First-principles data

AM05 run on tetragonal Mg2SnCdS4 (P4/mmm, No. 123) finished: N(E) within ~0.2 eV of EF = 0.079 states/eV per atom